bare Ir(111) surface, surface Ir atom (bonded to 9 Ir, and to N of the adsorbate; 0.1 Å above the adsorbate-free surface's top heavy atom; one of 3 alike) beside the adsorbed product of the step Ti(NMe2)3* → Ti(NMe2)2* + NMe2* (earlier: Ti(NMe2)4 dissociates at its bond to NMe2), at a coverage of 0.98/nm² by RPBE ΔSCF on r2SCAN+rVV10 geometries (remark: its lab check passed, but had no case like this; the product may have lower forms) => E_B(Ir 4f7/2) (E_F = 0, calibrated to one experimental line) 60.70 eV, Ir 4f7/2 BE shift from the substrate signal -0.11 eV